Compound; Symmetry; Theory; Bulk elastic modulus [GPa]
Al₃IrPtRh; P4mm, no. 99; PBEsol; 219
AuCl₂Cs₄H; P2/m, no. 10; PET-MAD-S 1.6 (machine-learned potential); 12
InLi₅O₄; P2/m, no. 10; PBEsol; 99
ordered GaBr₂I₀.₅Cl₀.₅; Cm, no. 8; rVV10; 20